First-principles data

Task: estimate the DFT-LDA result for Al-substituted anatase TiO₂ with 2 Al on the Ti sublattice and 1 vacancy on the O sublattice per 8 f.u. (lowest arrangement found, (001) film at -2% biaxial strain, space group P1, the ideal anatase cell's axes a ≤ b, single domain at 0 K and fixed strain) (remark: the same calculation in r2SCAN+rVV10 missed its lab check; the anatase cell is partly reconstructed; functionals give different forms of the anatase cell).
Answer: minimum principal static relative permittivity 17.8, median eigenvalue of the static permittivity tensor εs 20.5 and largest principal component of the total (electronic + ionic) static dielectric tensor 29.2

Task: estimate the r2SCAN+rVV10 with PBEsol's Born charges and ε∞ result for (Bi + Ta)-doped rutile TiO₂ (8-f.u. cell, Ti sites substituted with 1 Bi and 1 Ta) (stress-free monoclinic cell (Cm), most stable ordering examined, axes of the rutile prototype with a ≤ b, constant-strain values for one domain at 0 K) (remark: this method missed its lab check; the cell is polar, so this may be a frozen ferroelectric's response; undoped rutile TiO2 comes out much too soft).
Answer: minimum principal static relative permittivity 49.4, median eigenvalue of the static permittivity tensor εs 75.7 and largest principal component of the total (electronic + ionic) static dielectric tensor 76.4

Q: What does DFT-LDA give for rutile-type TiO₂ with 3 Ce substituted for Ti per 8 formula units (one quasi-random cell, stress-free, space group C2, the ideal rutile cell's axes a ≤ b, single domain at 0 K and fixed strain) (remark: the same calculation in r2SCAN+rVV10 missed its lab check; the cell is polar, so this may be a frozen ferroelectric's response; undoped rutile TiO2 comes out much too soft)?
A: The minimum principal static relative permittivity is 29.9, the median eigenvalue of the static permittivity tensor εs is 48.1 and the largest principal component of the total (electronic + ionic) static dielectric tensor is 52.4.

Q: What does DFT-LDA give for rock-salt MgO with 2 Be for Mg in 16 formula units (one quasi-random cell, (111) film at -1% biaxial strain, space group P1, pseudocubic axes a ≤ b ≤ c, single domain at 0 K and fixed strain) (remark: the same calculation in r2SCAN+rVV10 missed its lab check; r2SCAN+rVV10 misses the rise in permittivity seen in real (Be,Mg)O films)?
A: The minimum principal static relative permittivity is 9.04, the median eigenvalue of the static permittivity tensor εs is 10.0 and the largest principal component of the total (electronic + ionic) static dielectric tensor is 10.3.

Task: estimate the DFT-LDA result for perovskite-phase BaSnO₃ ((110) film at -2% biaxial strain, space group Imma, pseudocubic axes a ≤ b, single domain at 0 K and fixed strain) (remark: not checked against measurements; functionals give different space groups).
Answer: minimum principal static relative permittivity 16.6, median eigenvalue of the static permittivity tensor εs 18.2 and largest principal component of the total (electronic + ionic) static dielectric tensor 18.5

Q: What does r2SCAN+rVV10 with PBEsol's Born charges and ε∞ give for rutile TiO2 with 2 Al for Ti and 1 O vacancy in 16 formula units (lowest arrangement found, (110) film at +1% biaxial strain, space group Cm, the ideal rutile cell's axes a ≤ b, single domain at 0 K and fixed strain) (remark: this method missed its lab check; the rutile cell can't hold a distortion that may lower it; for one orientation of the dopants; the cell is polar, so this may be a frozen ferroelectric's response; undoped rutile TiO2 comes out much too soft)?
A: The minimum principal static relative permittivity is 72.0, the median eigenvalue of the static permittivity tensor εs is 113 and the largest principal component of the total (electronic + ionic) static dielectric tensor is 220.

Q: What does DFT-LDA give for rs-MgO (16-f.u. supercell, 2 Mg replaced with Sr) (one quasi-random cell, stress-free, space group Fmmm, pseudocubic axes a ≤ b ≤ c, single domain at 0 K and fixed strain) (remark: the same calculation in r2SCAN+rVV10 missed its lab check; r2SCAN+rVV10 misses the rise in permittivity seen in real (Be,Mg)O films)?
A: The minimum principal static relative permittivity is 14.2, the median eigenvalue of the static permittivity tensor εs is 17.1 and the largest principal component of the total (electronic + ionic) static dielectric tensor is 18.5.

Q: What does r2SCAN+rVV10 with PBEsol's Born charges and ε∞ give for perovskite-phase SrTiO₃ ((110) film clamped to the lattice of BaSnO3, space group Cc, pseudocubic axes a ≤ b, single domain at 0 K and fixed strain) (remark: this method missed its lab check; the cell is polar, so this may be a frozen ferroelectric's response; omits the quantum motion that keeps real SrTiO3 non-polar)?
A: The minimum principal static relative permittivity is 23.5, the median eigenvalue of the static permittivity tensor εs is 39.1 and the largest principal component of the total (electronic + ionic) static dielectric tensor is 68.9.

Q: What does r2SCAN+rVV10 with PBEsol's Born charges and ε∞ give for a rutile (100) TiO₂/SnO₂ SL (1 and 3 cation planes in turn, stress-free, space group P2, the ideal rutile cell's axes, single domain at 0 K and fixed strain) (remark: this method missed its lab check; undoped rutile TiO2 comes out much too soft)?
A: The minimum principal static relative permittivity is 14.4, the median eigenvalue of the static permittivity tensor εs is 17.4 and the largest principal component of the total (electronic + ionic) static dielectric tensor is 20.2.

Task: estimate the DFT-LDA result for RP-phase Sr₃Hf₂O₇ ((001) film at 0% biaxial strain, space group Cmc21, the ideal Ruddlesden-Popper cell's axes a ≤ b, single domain at 0 K and fixed strain) (remark: not checked against measurements).
Answer: minimum principal static relative permittivity 17.0, median eigenvalue of the static permittivity tensor εs 23.0 and largest principal component of the total (electronic + ionic) static dielectric tensor 29.7

Task: estimate the GGA-PBEsol result for (Be + W)-doped rutile TiO₂ (8-f.u. cell, Ti sites substituted with 1 Be and 1 W) (lowest-energy arrangement identified, unstressed, P1, a ≤ b in the ideal rutile setting, single-domain constant-strain response at 0 K) (remark: the same calculation in r2SCAN+rVV10 missed its lab check; the rutile cell is partly reconstructed; the cell is polar, so this may be a frozen ferroelectric's response; undoped rutile TiO2 comes out much too soft).
Answer: minimum principal static relative permittivity 46.2, median eigenvalue of the static permittivity tensor εs 61.0 and largest principal component of the total (electronic + ionic) static dielectric tensor 77.4

Q: What does DFT-LDA give for rutile TiO₂ ((110) film at -0.5% biaxial strain, space group Cmmm, the ideal rutile cell's axes a ≤ b, single domain at 0 K and fixed strain) (remark: the same calculation in r2SCAN+rVV10 missed its lab check; undoped rutile TiO2 comes out much too soft)?
A: The minimum principal static relative permittivity is 123, the median eigenvalue of the static permittivity tensor εs is 233 and the largest principal component of the total (electronic + ionic) static dielectric tensor is 253.

Q: What does DFT-LDA give for (Sr, H) co-doped rutile TiO₂ (1 Ti-site Sr and 2 interstitial H in 8 f.u.) (stress-free monoclinic cell (Cm), most stable ordering examined, axes of the rutile prototype with a ≤ b, constant-strain values for one domain at 0 K) (remark: the same calculation in r2SCAN+rVV10 missed its lab check; the rutile cell is partly reconstructed; functionals disagree on how polar it is; one mode may be slightly unstable; undoped rutile TiO2 comes out much too soft)?
A: The minimum principal static relative permittivity is 25.1, the median eigenvalue of the static permittivity tensor εs is 44.7 and the largest principal component of the total (electronic + ionic) static dielectric tensor is 74.5.

Q: What does DFT-LDA give for perovskite SrTiO3 with 1 Zr for Ti in 4 formula units ((001) film clamped to the lattice of SrMoO3, space group P1, pseudocubic axes a ≤ b, single domain at 0 K and fixed strain) (remark: the same calculation in r2SCAN+rVV10 missed its lab check; for one orientation of the dopants; the cell is polar, so this may be a frozen ferroelectric's response; omits the quantum motion that keeps real SrTiO3 non-polar)?
A: The minimum principal static relative permittivity is 57.5, the median eigenvalue of the static permittivity tensor εs is 81.5 and the largest principal component of the total (electronic + ionic) static dielectric tensor is 100.

Task: estimate the r2SCAN+rVV10 with PBEsol's Born charges and ε∞ result for rutile-type TiO₂ with 1 Si substituted for Ti per 8 formula units ((101) film coherently strained to MoO₂, space group P1, axes of the ideal rutile cell, single domain at 0 K and constant strain) (remark: this method missed its lab check; the cell is polar, so this may be a frozen ferroelectric's response; undoped rutile TiO2 comes out much too soft).
Answer: minimum principal static relative permittivity 54.6, median eigenvalue of the static permittivity tensor εs 89.7 and largest principal component of the total (electronic + ionic) static dielectric tensor 115

Task: estimate the DFT-LDA result for RP-phase Sr₃Ti₂O₇ ((001) film biaxially strained by +0.5%, I4/mmm structure, indexed on the parent RP cell with a ≤ b, single domain, clamped at constant strain, 0 K) (remark: the same calculation in r2SCAN+rVV10 missed its lab check).
Answer: minimum principal static relative permittivity 25.9, median eigenvalue of the static permittivity tensor εs 179 and largest principal component of the total (electronic + ionic) static dielectric tensor 184

Q: What does GGA-PBEsol give for a coherent, periodic (110) multilayer of perovskite-phase SrTiO₃ and BaTiO₃ (1 and 3 cation planes in turn, stress-free, space group Pm, pseudocubic axes a ≤ b, single domain at 0 K and fixed strain) (remark: the same calculation in r2SCAN+rVV10 missed its lab check; the cell is polar, so this may be a frozen ferroelectric's response; omits the quantum motion that keeps real SrTiO3 non-polar)?
A: The minimum principal static relative permittivity is 44.9, the median eigenvalue of the static permittivity tensor εs is 82.7 and the largest principal component of the total (electronic + ionic) static dielectric tensor is 109.

Q: What does GGA-PBEsol give for rutile TiO₂ ((101) film strained 25% of the way to the lattice of SnO2, space group P1, the ideal rutile cell's axes, single domain at 0 K and fixed strain) (remark: the same calculation in r2SCAN+rVV10 missed its lab check; its symmetry isn't settled; undoped rutile TiO2 comes out much too soft)?
A: The minimum principal static relative permittivity is 177, the median eigenvalue of the static permittivity tensor εs is 194 and the largest principal component of the total (electronic + ionic) static dielectric tensor is 680.

Task: estimate the r2SCAN+rVV10 with PBEsol's Born charges and ε∞ result for a coherent, periodic (111) multilayer of perovskite-phase SrTiO₃ and BaTiO₃ (2 and 2 cation planes in turn, stress-free, space group Cm, pseudocubic axes a ≤ b ≤ c, single domain at 0 K and fixed strain) (remark: this method missed its lab check; the cell is polar, so this may be a frozen ferroelectric's response; omits the quantum motion that keeps real SrTiO3 non-polar).
Answer: minimum principal static relative permittivity 59.0, median eigenvalue of the static permittivity tensor εs 117 and largest principal component of the total (electronic + ionic) static dielectric tensor 144

Q: What does DFT-LDA give for perovskite SrTiO₃ with 1 Y and 1 Nb both substituting for Ti per 8 formula units (0 K clamped monodomain response, lowest-energy atomic arrangement found, zero-stress geometry in P1, axes apc ≤ bpc ≤ cpc) (remark: the same calculation in r2SCAN+rVV10 missed its lab check; the cell is polar, so this may be a frozen ferroelectric's response; omits the quantum motion that keeps real SrTiO3 non-polar)?
A: The minimum principal static relative permittivity is 49.3, the median eigenvalue of the static permittivity tensor εs is 69.5 and the largest principal component of the total (electronic + ionic) static dielectric tensor is 72.8.

Q: What does GGA-PBEsol give for rutile TiO2 with 1 Al for Ti and 1 Ta for Ti in 8 formula units (lowest arrangement found, (101) film clamped to the lattice of MoO2, space group P1, the ideal rutile cell's axes, single domain at 0 K and fixed strain) (remark: the same calculation in r2SCAN+rVV10 missed its lab check; for one orientation of the dopants; undoped rutile TiO2 comes out much too soft)?
A: The minimum principal static relative permittivity is 81.0, the median eigenvalue of the static permittivity tensor εs is 125 and the largest principal component of the total (electronic + ionic) static dielectric tensor is 183.

Task: estimate the DFT-LDA result for (In + P)-doped rutile TiO₂ (8-f.u. cell, Ti sites substituted with 1 In and 1 P) (stress-free monoclinic cell (Cm), most stable ordering examined, axes of the rutile prototype with a ≤ b, constant-strain values for one domain at 0 K) (remark: the same calculation in r2SCAN+rVV10 missed its lab check; the cell is polar, so this may be a frozen ferroelectric's response; undoped rutile TiO2 comes out much too soft).
Answer: minimum principal static relative permittivity 63.1, median eigenvalue of the static permittivity tensor εs 79.5 and largest principal component of the total (electronic + ionic) static dielectric tensor 130

Task: estimate the DFT-LDA result for perovskite-type SrTiO₃ in which cerium replaces 1 of the titanium atoms in 8 formula units (stress-free, space group R3, pseudocubic axes a ≤ b ≤ c, single domain at 0 K and fixed strain) (remark: the same calculation in r2SCAN+rVV10 missed its lab check; the cell is polar, so this may be a frozen ferroelectric's response; omits the quantum motion that keeps real SrTiO3 non-polar).
Answer: minimum principal static relative permittivity 44.9, median eigenvalue of the static permittivity tensor εs 53.8 and largest principal component of the total (electronic + ionic) static dielectric tensor 53.8

Task: estimate the DFT-LDA result for perovskite-phase NdLuO₃ (Pnma, relaxed to zero stress, pseudocubic a ≤ b ≤ c, monodomain, T = 0 K, strain held fixed).
Answer: minimum principal static relative permittivity 20.4, median eigenvalue of the static permittivity tensor εs 23.6 and largest principal component of the total (electronic + ionic) static dielectric tensor 26.8